Simulation summary

PBEsol run on La2TiBiO6 (R3) finished: largest local magnetic moment (spin contribution) = 0.107 μB
MS2 run on Ga2AlAsSb2 (Imm2), -3% biaxial strain in the (001) plane finished: E_strain = 17.74 meV atom⁻¹, mean in-plane stress (negative in compression) = -3.802 GPa
PBE+D3(BJ) run on AuTeI (P21/c) finished: calculated minimum vertical band gap = 0.849 eV; vs expt.: optical gap = 0.9 eV (approximate value, spectral reflectance)
LAK run on Cd2TiSnO6 (R3), +1% equibiaxial strain in (0001) (remark: doubtful) finished: harmonic average of the effective mass of holes over crystal directions = 1.504 m0
r2SCAN+D3(BJ) run on InSbSe3 (R3m), +0.75% equibiaxial strain in (0001) finished: mean atomic volume = 26.4 Å³ per atom
PBEsol run on CdZnGa4O8 (F-43m), -2.4% biaxial strain in the (110) plane (remark: doubtful) finished: harmonic average of the effective mass of holes over crystal directions = 1.862 m0
PBE+D3 run on Ge3Si3N8 (Imm2), +3% (001) biaxial strain, out-of-plane dimension fixed finished: calculated bandgap energy = 2.02 eV
HSE06@PBE run on BiSbS3 (Cm) finished: calculated bandgap energy = 1.03 eV